K3 S10 V5 (P1, triclinic)
functional: r2SCAN
computed band gap: 0.1 eV

Br1 I3 Np1 (Cmcm, orthorhombic)
functional: HSE06
computed band gap: 1.9 eV

B2 Nb2 Ru5 Sn1 (P4/mbm, tetragonal)
functional: r2SCAN
computed band gap: 0.0 eV

Ce3 N8 Y5 (R-3m, rhombohedral)
functional: r2SCAN
computed band gap: 0.0 eV

Au4 Sb4 Sr3 (Immm, orthorhombic)
functional: r2SCAN+rVV10
computed band gap: 0.0 eV

Bi1 Nd1 O8 P2 (I-4m2, tetragonal)
functional: HSE06
remark: 4f levels left out
computed band gap: 6.2 eV

Ba1 Bi2 Cs2 In1 (Pmc21, orthorhombic)
functional: r2SCAN+rVV10
computed band gap: 0.0 eV

Ge2 Na6 Se7 (C2/c, monoclinic)
functional: HSE06
computed band gap: 2.7 eV

MgO (P63mc)
functional: HSE06
computed band gap: 5.2 eV
experimental value: MgO (rock salt, Fm-3m): band gap 7.7 eV

F6 Pd1 Sr1 (R-3, rhombohedral)
functional: HSE06
computed band gap: 4.5 eV

C12H26Cl2N2O4Pd (P-1)
functional: HSE06
computed band gap: 4.0 eV

Ba6 Br3 P2 Rh1 (C2/m, monoclinic)
functional: HSE06
computed band gap: 2.0 eV